Computed values

cubic barium yttrium tin oxide Ba2YSnO6 (Fm-3m) by HSE06 hybrid DFT → sizes of the largest moments within atomic spheres (O) 0.18 μB